Compound; Space group; Functional; Result; lab value
orthorhombic silver ruthenium fluoride (Ag3RuF8); C222; r2SCAN; largest spin moment within a sphere 1.37 μB; -
tetragonal magnesium cobalt nickel carbide (MgCo2NiC); P4/mmm; r2SCAN; "largest spin moment within a sphere 1.35 μB; mean spin splitting in the top 1 eV of filled states 0.175 eV; mean spin splitting in the bottom 1 eV of empty states 0.32 eV; largest spin polarisation of a current 44 %; best other order less best altermagnet 27 meV per magnetic atom"; -
tetragonal intermetallic YbAu4; I4/m; r2SCAN; largest spin moment within a sphere 0.35 μB; -
Ba2CuF6; I4/mmm; r2SCAN; largest spin moment within a sphere 0.74 μB; -
monoclinic tin molybdenum oxide (SnMoO2); P2/c; r2SCAN+U+rVV10; largest spin moment within a sphere 1.75 μB; -
cubic radium nickel tungsten oxide (Ra2NiWO6); Fm-3m; r2SCAN+U; largest spin moment within a sphere 1.74 μB; -
ScHf2Mn9; P1; r2SCAN; largest spin moment within a sphere 3.55 μB; -
monoclinic intermetallic Cr2CoNi3; P2/c; r2SCAN; largest spin moment within a sphere 2.52 μB; -
monoclinic IO7Sr3; Cm; r2SCAN; largest spin moment within a sphere 0.82 μB; -
monoclinic BaMnO8S2; C2/m; r2SCAN+U; largest spin moment within a sphere 4.24 μB; -
monoclinic yttrium titanium oxide (YTiO3); Cc; r2SCAN+U; "largest spin moment within a sphere 0.65 μB; mean spin splitting in the top 1 eV of filled states 0.015 eV; mean spin splitting in the bottom 1 eV of empty states 0.015 eV; best other order less best altermagnet -0.1 meV per magnetic atom"; YTiO3 (Pnma): ordered moment 0.77 μB (powder, for Ti, low temperature, neutron diffraction)
Ra2BiCmO6; C2/m; r2SCAN; largest spin moment within a sphere 6.25 μB; -
MoBr3; P63/mcm; r2SCAN+U+rVV10; "largest spin moment within a sphere 2.25 μB; mean spin splitting in the top 1 eV of filled states 0.022 eV; mean spin splitting in the bottom 1 eV of empty states 0.050 eV; best other order less best altermagnet 0.5 meV per magnetic atom"; -
monoclinic intermetallic Ba3Rh4Cu2; C2/m; r2SCAN; largest spin moment within a sphere 0.47 μB; -
triclinic magnesium nickel tungsten oxide (MgNiW2O8); P1; r2SCAN+U; largest spin moment within a sphere 1.71 μB; -
La2Rh4As3P; P-4m2; r2SCAN; largest spin moment within a sphere 0.30 μB; -